Calculated properties

* InGaZnO4 (amorphous, low density, 4.75 g/cm³), O atom (bonded to 1 Ga and 3 Zn; 3.85 Å from the defect) at an O vacancy holding two H (charge +2; as one H on metal and a hydroxyl; the missing O was bonded to 2 In and 1 Ga; nearest metals Ga at 1.7 Å, In at 2.0 Å, In at 2.4 Å, Ga at 3.3 Å and Zn at 3.8 Å): LAK on r2SCAN geometries (remark: such values missed their lab check; a learned potential made the glass) ¹⁷O NMR quadrupolar coupling parameter C_Q -3.02 MHz